Formula & Symmetry & Case & Method & Average outward displacement of the defect's nearest neighbors [angstrom] & Largest atomic shift in the host crystal [angstrom] \\
\hline
AuCu2 & P-3m1 & neutral Cu-on-Au antisite, 27-atom cell & GGA-PBE & -0.047 & 0.053 \\